{"compound": "a-InGaZnO (In:Ga:Zn = 2:1:3)", "system": "O atom (neighbours Ga at 1.77 Å (which has 4 O), Zn at 1.88 Å (4 O), Zn at 1.97 Å (4 O)), non-defective cell, melt-quench realization 2, spectrum broadened by 1 eV, photon energies calibrated using the experimental ZnO peak", "method": "r²SCAN with a full core hole", "remark": "not checked against measurements; a learned potential made the glass", "peak absorption cross section at the oxygen K edge (1st peak out of 2) [Mb]": 1.13, "σ_abs at O K-edge peak 2 of 2 [Mb]": 0.54}
{"compound": "a shorted capacitor of tetragonal (P4mm) PbZr0.5Ti0.5O3 (001) between Ir-ended IrAl(001) electrodes", "system": "17 cation planes thick, ending in PbO, ordered alloy, CsCl-type IrAl strained to fit the film, abrupt single-domain model, planes counted from the interface that the polarization points away from", "method": "r²SCAN+rVV10", "remark": "not checked against measurements; the electrode is strained by up to 5.7%", "DOS at the Fermi level in cation layer 7 [per eV per cation]": 3e-05, "DOS at the Fermi level in cation layer 8 [per eV per cation]": 1e-06, "DOS at the Fermi level in cation layer 9 [per eV per cation]": 2.5e-06, "DOS at the Fermi level in cation layer 10 [per eV per cation]": 1.4e-06, "DOS at the Fermi level in cation layer 11 [per eV per cation]": 9.2e-07, "DOS at the Fermi level in cation layer 12 [per eV per cation]": 2.5e-05}
{"compound": "α-cristobalite SiO₂(101) slab bearing 4.9 single silanols (≡Si-OH) per square nanometer of surface", "system": "band of the O-H stretch of weakly hydrogen-bonded OH bonded to Si (the higher in wavenumber of 2 such; one mode per cell) at the reacting site before the step O-HfI3* + H2S → O-HfI2(SH)* + HI (earlier: HfI4 binds at O-H and loses I as HI), 1.6 nm² surface cell", "method": "r²SCAN+rVV10", "mean bond distance of the stretching bonds [Å]": 0.963, "Cartesian IFC between the bonded atoms in the bond direction [eV/Å²]": 49.4, "d(H···O) [Å]": 2.49}
{"compound": "gaseous WO2(NH2)", "system": "name: amidodioxotungsten", "method": "binary-encounter-Bethe (BEB) theory on G0W0 levels//ωB97X-D3(BJ)", "remark": "not checked against measurements", "total electron ionization (EI) cross-section maximum [Å²]": 10.6, "E(σ_max) for electron-impact ionization [eV]": 84}
{"compound": "Si vacancy with 3 added H atoms near the Si₄O₅N₂/Si(001) interface", "system": "Si side of interface 1, d = 1.0 Å", "method": "r²SCAN", "remark": "one site in one model; this method missed its lab check", "r(O-H) at charge +1 [Å]": 0.979, "harmonic O–H stretching wavenumber in charge state +1 [cm⁻¹]": 3391, "anharmonic ν(O-H), q = +1 [cm⁻¹]": 3079, "harmonic O–deuterium stretch wavenumber, q = +1 [cm⁻¹]": 2469, "anharmonic O–D stretching-mode wavenumber (q = +1) [cm⁻¹]": 2305}
{"compound": "SiHMe3 adsorbed on amorphous HfO2 with 6.7 F per nm²", "system": "molecular adsorption, coverage 0.84 nm⁻²", "method": "rev-vdW-DF2//r²SCAN+rVV10", "remark": "not checked against measurements; one small patch, and a learned potential made the glass; the surface is metastable, as it has a lower form", "adsorption energy (negative if bound) [eV]": -0.75}
{"compound": "Al₄Sb₃As", "space_group": "P4̄3m", "system": "Cr-for-Al substitution, atomically ordered alloy, each species in equilibrium with its pure elemental phase", "method": "r²SCAN+rVV10 with HSE06 band edges", "remark": "not checked against measurements", "formation energy (EF = Eg/2) [eV]": 1.59, "energetically most favorable charge state, Fermi level halfway between VBM and CBM [e]": 0.00}
{"compound": "SiH₃Cl* → SiH₃* + Cl* on NiSi(111) (Ni/Si-terminated) with 1.9 nm⁻² of preadsorbed acetylacetonate", "system": "1.54 nm² cell, acac: acetylacetonate", "method": "harmonic transition-state theory on RPBE//rev-vdW-DF2", "remark": "getting through the layer probably has a higher barrier; the reactant is unbound in this method, so this means little", "log₁₀ of the forward rate constant kf (s⁻¹) at 200 °C": 6.8, "log₁₀ of the forward rate constant kf (s⁻¹) at 300 °C": 7.6, "log₁₀ of the forward rate constant kf (s⁻¹) at 400 °C": 8.1}
{"compound": "bare Al(111)", "system": "ordered monolayer of the phosphonic acid C12H27O3P (R-PO(OH)2 → RPO3* + H2, R = dodecyl), 4.15 molecules per nm², 2 per cell", "method": "optB88-vdW on rev-vdW-DF2 geometries", "remark": "this kind of calculation missed its lab check; such changes were mostly too negative; noisy by about 0.05 eV; a thicker slab binds a little more weakly", "change in work function after coating (Δφ) [eV]": -1.05}
{"compound": "β-Si₃N₄(0001) terminated with 6.0 NH₂ and 6.0 NH groups per nm²", "system": "reaction N-H* + Ti(OMe)4 → N-Ti(OMe)3* + MeOH (first ligand exchange), cell area 1.50 nm²", "method": "r²SCAN+rVV10", "remark": "this method missed its lab check on barriers", "energy barrier relative to the adsorbed reactants [eV]": 0.71, "ETS relative to the separated reactants [eV]": -0.27, "ΔE‡_rev (adsorbed products → TS) [eV]": 0.23, "overall ΔE‡ including the desorption step (greatest rise from any state to any that follows it) [eV]": 1.07}
{"compound": "non-crystalline In-Zn oxide of metal composition In:Zn = 2:1", "system": "In atom (bonded to 6 O; 2.54 Å from the defect) at interstitial H (charge -1; as a hydroxyl; nearest metals Zn at 2.4 Å, In at 2.5 Å, Zn at 2.8 Å, Zn at 2.8 Å and Zn at 2.9 Å)", "method": "r²SCAN", "remark": "not checked against measurements; a learned potential made the glass; it may ionize in a larger cell; metals trap two of the electrons, and in HSE06 such forms are almost never as stable as charge +1; includes a lasting rearrangement of the glass; without the cell's charged background, about 0.2 eV higher per unit of positive charge; with the core hole its sign may differ", "initial-state In 1s core-level shift (CLS) from the mean In binding energy in the defect-free film [eV]": 0.04, "defect-induced initial-state shift in the In 1s binding energy of the same atom [eV]": -0.18}
{"compound": "amorphous InGaZnO₄ (a-InGaZnO₄)", "system": "O atom (bonded to 1 In, 1 Ga and 2 Zn; 3.96 Å from the defect) at interstitial H (charge -1; as a hydroxyl; nearest metals Ga at 2.6 Å, Ga at 2.7 Å, In at 2.9 Å, Ga at 3.0 Å and Ga at 3.4 Å)", "method": "LAK on r²SCAN geometries", "remark": "such values missed their lab check; a learned potential made the glass; metals trap two of the electrons, and in HSE06 such forms are almost never as stable as charge +1; includes a lasting rearrangement of the glass", "electric quadrupole coupling constant C_Q of the O-17 nucleus [MHz]": 3.50}